First-principles data

We ran r2SCAN on spinel MgCr2S4 and found that its formation enthalpy is -1.2 eV per atom.